{"compound": "Fe2Co3Ag3", "space_group": "P4mm", "system": "-1.2% uniaxial strain along [100]", "method": "EAM (force field)", "atomic volume [Å3/atom]": 13.7}
{"compound": "Pd5B", "space_group": "I4/mmm, tetragonal", "system": "-1.2% uniaxial strain along [110]", "method": "PET-OMAD-S (machine-learned potential)", "E(ε) − E(0) [meV per atom]": 1.110, "uniaxial stress (tension positive) [GPa]": -2.109}